First-principles data

r²SCAN run on Pb2Zn2As3P in C2 finished: computed energy gap = 0.00 eV
N12 run on AlGa3As3Sb in R3m, +2.4% biaxial strain parallel to (0001), zero out-of-plane strain finished: computed energy gap = 0.00 eV